Simulation summary

Formula  Symmetry  System  Method  Remark  Result
silicon  -  interstitial C atom (Cᵢ), charge -1, spin 1/2, about Cs symmetry, nucleus: Si with 1 C at 1.76 Å and 2 Si at 2.28 Å, with the most spin  HSE06  -  site spin magnetisation (Voronoi-cell integration) 0.387 electrons; integrated s spin density inside the atomic PAW sphere 0.016 electrons; l = 1 component of the spin population in the atom's PAW sphere 0.128 electrons; d-projected spin magnetization within the atom's PAW sphere 0.002 electrons
4H-silicon carbide  P6₃mc  Ge–H complex (Ge_Si–Hᵢ), 4H polytype, charge 0, spin 1/2, on the quasi-cubic site of Si, about Cs symmetry, nucleus: Si with 4 C at 1.88 to 1.89 Å, 3.95 Å from the atom with the most spin  DD-PBE0 on HSE06 geometries  this charge is never the stable one  site spin magnetisation (Voronoi-cell integration) 0.018 electrons
monoclinic hafnium oxide  P2₁/c  interstitial Fe atom (Feᵢ), charge +1, spin 3/2, about Ci symmetry, nucleus: Hf with 7 O at 2.08 to 2.26 Å and 1 Fe at 2.48 Å, 2.48 Å from the atom with the most spin, mean of 2 alike  PBEsol on HSE06 geometries  -  site spin magnetisation (Voronoi-cell integration) -0.041 electrons